{"formula": "Bi2O2ClBr", "sg": "P4mm, no. 99", "xc": "HSE06@PBE", "calculated energy gap [eV]": 3.26}
{"formula": "Zn2InPN4", "sg": "Pmn21", "xc": "GGA-PBEsol", "calculated energy gap [eV]": 1.48}
{"formula": "CrMn2C (110)", "sg": "Cmcm, no. 63", "case": "12.6 Å slab", "xc": "r²SCAN", "remark": "doubtful", "calculated energy gap [eV]": 0.00}
{"formula": "Ti5Cu2Ni", "sg": "I4/mmm, no. 139", "xc": "r²SCAN", "calculated energy gap [eV]": 0.00}
{"formula": "AcScTeO6", "sg": "P312, no. 149", "xc": "HSE", "calculated energy gap [eV]": 4.88}
{"formula": "Y3ScIn4 (110)", "sg": "P4/mmm, no. 123", "case": "12.9 Å slab", "xc": "HSE", "calculated energy gap [eV]": 0.00}
{"formula": "NiCu2Al2", "case": "thin film exposing the (0001) face, ~10 Å thick, indexed on the ordered crystal's axes, outermost Al replaced by Mg", "xc": "HSE", "calculated energy gap [eV]": 0.00}
{"formula": "SrS3 (100)", "sg": "Aea2, no. 41", "case": "10.1 Å slab", "xc": "HISS", "calculated energy gap [eV]": 2.58}
{"formula": "Ag2In2Sn", "sg": "P4/mbm, no. 127", "xc": "r2SCAN+SOC", "calculated energy gap [eV]": 0.00}
{"formula": "IrPtGe2", "sg": "P21/m", "case": "(010) surface, 3.7 Å film", "xc": "r²SCAN", "calculated energy gap [eV]": 0.00}
{"formula": "ordered In0.25Al0.75As", "sg": "P1, no. 1", "xc": "r2SCANh", "calculated energy gap [eV]": 2.14}
{"formula": "NiBi (100)", "sg": "Cmcm, no. 63", "case": "9.2 Å slab", "experimental value": "bulk NiBi (B8_1, P63/mmc): band gap = 0 eV (a metal, no gap)", "xc": "r²SCAN", "calculated energy gap [eV]": 0.00}
{"formula": "Fe5Pt4Ni", "sg": "Pmmm, no. 47", "xc": "HSE", "calculated energy gap [eV]": 0.00}
{"formula": "BeZn2Te3", "case": "thin film exposing the (100) face, slab thickness ca. 8 Å, Miller indices {110} referred to the underlying cubic lattice", "xc": "TASK", "calculated energy gap [eV]": 3.07}
{"formula": "CoAlCl6", "sg": "C2, no. 5", "case": "nanosheet, thickness 1 layer", "xc": "HISS", "calculated energy gap [eV]": 4.30}
{"formula": "Cd3SnAt8", "sg": "Pm, no. 6", "xc": "HSE", "calculated energy gap [eV]": 1.57}
{"formula": "Y2PoTe", "sg": "P4/mmm, no. 123", "xc": "HSE", "calculated energy gap [eV]": 0.00}
{"formula": "Nb2Sn3 (110)", "sg": "Cmce, no. 64", "case": "11.2 Å slab", "xc": "HSE", "calculated energy gap [eV]": 0.00}
{"formula": "BTeS", "sg": "P-1", "xc": "r²SCAN", "calculated energy gap [eV]": 0.99}
{"formula": "CeAgSi2 (001)", "sg": "Cmcm, no. 63", "case": "8.3 Å slab", "xc": "HSE03", "calculated energy gap [eV]": 0.00}
{"formula": "Nb2Co3Sn", "case": "(10-10) film, about 9 Å thick (on the ordered crystal's own axes), with Ni for the outermost Co", "xc": "HSE03+SOC", "calculated energy gap [eV]": 0.00}
{"formula": "Ti6In2N (10-10)", "sg": "P-3m1, no. 164", "case": "15.3 Å slab", "xc": "DFT-LDA", "calculated energy gap [eV]": 0.00}
{"formula": "KIrF6", "sg": "R-3m", "case": "(11-20) surface, 11.4 Å film", "xc": "HSE", "calculated energy gap [eV]": 1.48}
{"formula": "ZrS2", "sg": "R-3m, no. 166", "experimental value": "ZrS2 (C6, P-3m1): band gap = 1.68 eV (indirect)", "xc": "optB86b-vdW", "calculated energy gap [eV]": 0.73}